DFT results

We ran PBEsol on alpha-TiCr2 ([001]–[110] shear strain: +1.12%) and found that its density of states within about 0.2 eV of the Fermi level is 0.540 states/eV per atom, its energy relative to the unstrained cell is 0.403 meV/atom and its shear stress is 0.911 GPa.

When Y3RuNi2 in P4/mmm is calculated with PBEsol (remark: without LO-TO splitting), the highest zone-center phonon frequency is 204 cm-1.

When Al2CS in No. 122 is calculated with PBEsol, the elastic constant C33 is 170.2 GPa, the elastic constant C44 is 94.72 GPa, the Poisson's ratio (Hill average) is 0.259, the longitudinal speed of sound in a polycrystal is 8.774 km/s, the transverse speed of sound in a polycrystal is 5.003 km/s and the elastic Debye temperature is 668.6 K.

We ran r2SCAN on Ti2V3Cu in No. 166 and found that its density is 6.028 g/cm³, its mean distance to the nearest neighbour is 2.579 Å, its lattice constant a is 4.843 Å, its lattice constant c is 12.70 Å and its mean distance from the Cu site to its 6 nearest neighbours is 2.536 Å.

When K3H3Br2ClI3 in No. 1 is calculated with r2SCAN, the highest zone-centre vibration of the computed cell is 2112 cm⁻¹ and the energy of mixing from KHClI and KHBrI in the Pm structure is 0.069 meV/atom.

We ran r2SCAN on Cs2AgBiBr6 double perovskite (at 6 gigapascals) and found that its volume is 31.2 Å³/atom.

We ran HSE06 on ordered Sc0.5In0.5N in No. 141 (under biaxial strain of +1.5% in the (001) plane, other dimensions fixed) and found that its calculated band gap is 2.38 eV.

We ran r2SCAN on Hf3ZrRh2 in P4/mmm and found that its density of states within about 0.2 eV of the Fermi level is 0.728 states/eV per atom, its Drude plasma energy (mean over directions) is 4.254 eV, its Drude plasma energy (in the basal plane) is 4.716 eV, its Drude plasma energy (along c) is 3.131 eV, its resistivity times mean free path, ρλ (mean over directions) is 12.82 10⁻¹⁶ Ω m² and its resistivity times mean free path, ρλ (in the basal plane) is 10.56 10⁻¹⁶ Ω m².

When Mg2CdSc6Zn3 in No. 65 is calculated with HSE06, the density of states within about 0.4 eV of the Fermi level is 0.621 states/eV per atom and the energy of mixing from MgSc2Zn and CdSc2Zn in the P4/mmm structure is -3.090 meV/atom.

We ran HSE06 on ordered TaGe0.25Sn0.75 in No. 8 and found that its density of states within about 0.2 eV of the Fermi level is 0.536 states/eV per atom.

When GeTiO4 in No. 9 is calculated with PBEsol, the volume is 21.1 Å³/atom.

When YTiBr2Cl4 in No. 1 is calculated with LDA, the net magnetic moment is 0.12 μB/atom.

When Rb2ZrClI3Br2 in Cm is calculated with r2SCAN, the volume is 39.2 Å³/atom.

We ran LDA on ZrTiZn2Cu2In2 in P-4m2 and found that its density of states within about 0.2 eV of the Fermi level is 0.472 states/eV per atom.

When ScYN2 in Pmmn is calculated with r2SCAN, the hole mass (harmonic mean over directions) is 0.369 m_e.

When Sc6O in No. 162 is calculated with SevenNet-l3i5 (machine-learned potential), the formation energy is -0.96 eV/atom.